formula	symmetry	method	elastic shear modulus [GPa]	modulus of elasticity in tension [GPa]
Ba1 Bi2 Cs1 Nb3 O12	#155	PBEsol	22	55
Ga2 Si1 Ta1	#65	PBEsol	62	164
Cu1 Lu1 O2	#194	r2SCAN	39	108
Ni1 Pd4 Pt2	#139	r2SCAN	74	198
As4 F1 Na4 Rh2	#128	r2SCAN+rVV10	32	83
hexagonal Pd₂Ge	#189	r2SCAN	43	119
Cs2 Hg1 S4 Sn1	#14	r2SCAN+rVV10	7	19
In2 La1 Li3 Pt2	#166	r2SCAN	14	40